Calculated properties

Crystal & Space group & Case & Theory & Remark & Result \\
\hline
HfTi2S3Se3 & No. 8 & - & BEEF-vdW & - & ΔEf -1.30 eV per atom \\
Ca2SnS4(100) slab & No. 55 & thickness t = 7.0 Å & HSE & - & conduction band minimum below the vacuum level 3.95 eV \\
RhAu4 & - & film, in (101) orientation,, slab thickness ca. 10 Å, Miller indices {531} referred to the underlying cubic lattice & HSE & - & calculated VBM–CBM gap 0.00 eV \\
Y3ScO6 & No. 148 & Ga-on-Sc substitution (GaSc) (site 1 of 2), site fraction 1/4 & r²SCAN & - & calculated width of the largest electronic gap close to EF 5.101 eV; calculated electronic gap between occupied and empty levels 5.101 eV \\
ZrTa3Al2C2 & No. 156 & neutral native Al interstitial (Al_i), vs. pure elements, 32 atoms/cell & mBEEF & doubtful: it includes the strain energy of another functional's geometry & formation energy E_f 1.27 eV \\
InGa2Al3As6 & No. 146 & Si-on-As substitution (SiAs) (site 2 of 4), site fraction 1/24 & PET-OMAD-S (machine-learned potential) & - & substitutional energy 1.56 eV \\
PbCO2Cl & C2/m & (110) surface, 16.6 Å film & GGA-PBEsol & - & conduction band minimum below the vacuum level 3.54 eV \\
Ti3NbCo4Cu2 & No. 38 & - & r²SCAN & - & calculated VBM–CBM gap 0.00 eV \\
BaMgGa3 & - & film, in (100) orientation,, ~14 Å thick & HSE & - & electronic DOS in a window of about ±0.2 eV centered on the Fermi energy 0.377 states/eV per atom \\
Y6GaTe5 & No. 12 & neutral vacancy on the Te sublattice (VTe) (site 2 of 3), supercell of 36 atoms & r²SCAN & - & average nearest-neighbor outward relaxation at the defect site -0.087 angstrom; largest host-atom relaxation distance 0.104 angstrom \\
CdHg2S3 & No. 5 & Zn-on-Hg substitution (ZnHg), site fraction 1/8 & r²SCAN+D3(BJ) & - & unit-cell parameter a 6.894 angstrom; cell length b 4.123 angstrom; cell parameter along the c axis 9.713 angstrom; average distance from the dopant site to its 2 nearest neighbors 2.290 angstrom; per-atom volume change ΔV/V0 -2.443 % \\
YAsO & No. 44 & - & LDA & - & volume per atom 17.4 Å³/atom \\
Cs3RbBi4H4 & P1 & - & HSE & doubtful: it includes the strain energy of another functional's geometry & formation energy referenced to the C2/m phases of CsBiH and RbBiH 1.313 meV/atom \\
C2N2H5Cl & No. 36 & two-dimensional structure, 3 monolayers & HSE06+D3 & - & calculated VBM–CBM gap 4.88 eV \\
InAl4P5 & I-4 & (100) surface, 4.4 Å film & HISS & - & calculated VBM–CBM gap 1.70 eV \\
Pd3SbO8 & R-3m & neutral Sb-on-Pd antisite, 24-atom cell & OFR2 & - & electronic DOS in a window of about ±0.4 eV centered on the Fermi energy 0.449 states/eV per atom \\
TaMoSi & P-62m & (10-10) surface, 17.9 Å film & r²SCAN+SOC & doubtful: it includes the strain energy of another functional's geometry & surface energy γ 2.90 J/m² \\
BaPtZn & No. 194 & neutral vacancy on the Pt sublattice (VPt), supercell of 24 atoms & OFR2 & - & electronic DOS in a window of about ±0.4 eV centered on the Fermi energy 0.467 states/eV per atom \\
face-centered cubic Pd & - & substitutional Re atom (RePd), site fraction 1/27 & r²SCAN+D3(BJ)-ATM & - & substitutional energy -0.10 eV \\
CsRb3Au4O4 & No. 44 & - & GGA-PBEsol & - & me* 0.33 m_0 \\
Ca3Bi2Sb & No. 162 & neutral Ca antisite on the Sb site (CaSb), vs. pure elements, 36 atoms/cell & r²SCAN & doubtful & formation energy E_f 0.67 eV \\
Rb3RhH6(110) slab & No. 225 & thickness t = 9.1 Å & r²SCAN+rVV10 & - & conduction band minimum below the vacuum level 1.56 eV \\
CsRbMg2Bi2 & P4mm & neutral Bi vacancy (site 1 of 2), 24-atom cell & r²SCAN & doubtful & net spin magnetic moment per cell 1 μ_B \\
BaBiBO4 & No. 12 & - & HSE & - & unit-cell parameter a 13.35 angstrom; cell length b 5.150 angstrom; cell parameter along the c axis 6.574 angstrom; density 6.294 g cm⁻³; mean nearest-neighbour distance 1.764 angstrom; lattice parameter β (conventional cell) 100.6 deg \\
Zr3Fe(100) slab & No. 63 & thickness t = 4.9 Å & HSE & - & work function Φ 3.26 eV \\
Rh2In2Sn & - & (10-10) film, about 8 Å thick (on the ordered crystal's own axes), with Pb for the outermost In & GGA-PBEsol & - & electronic DOS in a window of about ±0.2 eV centered on the Fermi energy 0.528 states/eV per atom \\
Y2Ru3CoSi4 & No. 115 & neutral vacancy on the Ru sublattice (VRu) (site 2 of 3), supercell of 30 atoms & r²SCAN & - & average nearest-neighbor outward relaxation at the defect site -0.029 angstrom; largest host-atom relaxation distance 0.031 angstrom \\
Ta2PdAl3(10-10) slab & No. 194 & thickness t = 4.5 Å & HSE & - & electronic DOS in a window of about ±0.2 eV centered on the Fermi energy 0.622 states/eV per atom \\
Fr2PdBr6 & No. 225 & Cu-on-Pd substitution (CuPd), site fraction 1/4 & r²SCAN+rVV10 & doubtful: the moment doesn't fit the electron count, so bands are partly filled on this k-mesh & net spin magnetic moment per cell 1.839 μ_B; maximum site-projected spin moment 0.528 μ_B \\
ordered Mg0.25Zn0.75O & No. 26 & N-on-O substitution (NO) (site 1 of 4), x_N = 12.5% & r²SCAN & doubtful & maximum site-projected spin moment 0.537 μ_B \\
Ti3IrRh2(110) slab & No. 123 & thickness t = 8.2 Å & GGA-PBEsol & - & work function Φ 4.39 eV \\
ZrAg4 & - & film, in (110) orientation,, slab thickness ca. 14 Å, Miller indices {210} referred to the underlying cubic lattice & vdW-DF-cx & - & work function Φ 4.32 eV \\